Simulation summary

orthorhombic TiSiC2 (Pmm2, no. 25) was studied in r2SCAN, where its formation enthalpy equals 0.27 eV per atom. orthorhombic Mn3As (Cmcm, no. 63) was studied in r2SCAN (remark: not the ground state), where its formation enthalpy equals -0.19 eV per atom.